dissociation of adsorbed C2H4 into adsorbed CH2CH and H on Mo/N-terminated β-Mo2N(001) by rev-vdW-DF2 (remark: not checked against measurements) → surface reaction energy ΔE, each adsorbate in its own cell 0.00 eV
InGaZnO4 (amorphous, low density, 5.24 g/cm³), O atom (bonded to 2 In and 1 Ga at 1.81 to 2.31 Å), non-defective cell, melt-quench realization 3 by HSE06 on r2SCAN geometries (remark: such values missed their lab check; a learned potential made the glass) → C_Q(¹⁷O) 5.74 MHz
non-polar orthorhombic (Pbcn) Hf0.5Zr0.5O2 with Sc on 6.25% of the cation sites, compensating vacancies on 1.56% of the O sites and uncompensated vacancies on 1.56% of the O sites, unstressed, disorder represented by a single Hf15Zr15Sc2O62 quasirandom cell by r2SCAN+rVV10 (remark: an electronic state is unsure) → effective CN of Sc 5.4, average bond length of Sc 2.084 Å, effective CN of Hf 5.6, average bond length of Hf 2.072 Å, effective CN of Zr 5.7, average bond length of Zr 2.093 Å
W3NiB3 [Cmcm, no. 63], r²SCAN geometry, a < b < c setting by r2SCAN+SOC → ballistic conductance per unit area across the (111) plane 0.464 ×10¹⁵ S/m²
amorphous MoO3 with 4.1 OH per nm² (a model of molybdenum's native oxide) versus amorphous Si3N4 with 4.3 NH2 and 4.3 NH per nm², initial uptake of bis(acetylacetonato)dioxomolybdenum with no inhibitor, precursor at 10 Pa by transition-state theory on rev-vdW-DF2//r2SCAN+rVV10 (no better than guessing on published processes) (remark: this method missed its lab check on sticking probabilities; first steps on ideal surfaces, not a film's selectivity; one patch of a glass that a learned potential made; the limits are for a further step that takes 1 s or no time; the slab has a lower form; this approach missed its lab check on selectivity; uptake on Si3N4 may be too low; uptake on oxidised Mo is rough) → lower bound on log10 of the oxidized Mo:Si3N4 uptake-rate ratio at 150 °C -6.9, lower bound on log10 of the oxidized Mo:Si3N4 uptake-rate ratio at 250 °C -5.8, lower bound on log10 of the oxidized Mo:Si3N4 uptake-rate ratio at 350 °C -5.1, upper bound of the log10 uptake-rate ratio of oxidised Mo to Si3N4 at 150 °C 3.0, upper bound of the log10 uptake-rate ratio of oxidised Mo to Si3N4 at 250 °C -0.3, upper bound of the log10 uptake-rate ratio of oxidised Mo to Si3N4 at 350 °C -0.4
Si0.5Ge0.5(100)-(2×1), with one H on each dimer atom, O atom (in C2H5O; bonded to C, and to Si of the surface) of reacted MeCHO (turned into C2H5O (with H from the slab, on Si)), coverage 0.82 per nm² by PBEsol ΔSCF on r2SCAN+rVV10 geometries (remark: not checked against measurements; one random arrangement of the alloy; other products may be lower) → core-level O 1s binding-energy shift (relative to O bonded to C in gaseous MeCHO) -2.28 eV
amorphous In-Ga-Zn oxide (In:Ga:Zn = 2:3:1), In atom (neighbours O at 2.10, 2.14, 2.14, 2.19, 2.24 and 2.47 Å; nearest metal Zn at 3.01 Å; 4.21 Å from the defect) at an O vacancy (charge +1; the missing O was bonded to 1 In, 1 Ga and 1 Zn; nearest metals In at 1.9 Å, Zn at 2.3 Å, Ga at 2.6 Å, In at 3.0 Å and In at 3.2 Å) by HSE06 on r2SCAN geometries (remark: not checked against measurements; a learned potential made the glass; this method's Ga and In couplings were 30 to 70% too small in two measured radicals; the isotropic part lacks core polarization; this form is never the stable one in HSE06) → isotropic hyperfine constant A_iso of ¹¹⁵In 78.0 MHz, smallest-magnitude principal value of the ¹¹⁵In hyperfine tensor 77.4 MHz, ¹¹⁵In HFCC (intermediate-magnitude principal component) 77.5 MHz, A_max(¹¹⁵In) (hyperfine principal value of largest magnitude) 79.2 MHz
gas-phase reaction Si(NHiPr)(OMe)3 → Si(OMe)3 + NHiPr by a collision-limit estimate on r2SCAN-D4//PBE0-D3(BJ) (remark: not checked against measurements) → maximum possible log10 k∞ at 200 °C, k∞ in s⁻¹ -26.4, maximum possible log10 k∞ at 300 °C, k∞ in s⁻¹ -18.2, maximum possible log10 k∞ at 400 °C, k∞ in s⁻¹ -12.5
rutile SnO2, silver atom occupying a tin lattice site (Ag_Sn) by hybrid DFT (HSE06) (remark: less sure for a partly filled d or f shell; the host's gap may be too narrow) → (+1/0) charge transition level above the VBM 0.88 eV, (+1/0) charge transition level below the CBM 1.98 eV, (0/-1) charge transition level above the VBM 1.41 eV, (0/-1) charge transition level below the CBM 1.46 eV
wurtzite GaN co-doped with Sr (12.5% of cation sites) and Sn (12.5% of cation sites), unstressed, disorder represented by a single Ga36Sr6Sn6N48 quasirandom cell by r2SCAN+rVV10 → crystal volume per cation-sublattice site 25.50 Å³, c/a ratio 1.611, average internal parameter u 0.3800
substrate-free (010) film of beta-Ga2O3 (C2/m) made up of 10 cationic layers, HF adsorbed on both surfaces at 7 per 69 Å² each, indexed to lattice parameters 12.2, 3.0 and 5.8 Å by r2SCAN+rVV10 (remark: not checked against measurements) → average bond length d_avg of surface O coordinated to 3 metal atoms 1.89 Å, average q_Bader of surface O bound to 3 cations -1.28 e, mean metal–ligand bond length of surface OH species attached to 2 metal centres 1.91 Å, average Bader charge of surface OH bonded to 2 cations -0.63 e, average M–H2O bond length for surface H2O coordinated to 1 cation 2.01 Å, average net charge from Bader analysis of surface H2O coordinated to 1 metal center 0.08 e
a free-standing (100) film of 8 cation layers cut from tetragonal (P42/nmc) HfO2, indexed on a 3.6 × 3.6 × 5.2 Å cell, with 1 NH3 taken up on each face per 37 Å² cell by PBEsol on r2SCAN+rVV10 geometries (remark: not checked against measurements; it may have no barrier to the lower form; sensitive to the arrangement of H; only metastable) → absolute electrostatic potential energy difference between the vacuum regions on either side of the slab 0.00 eV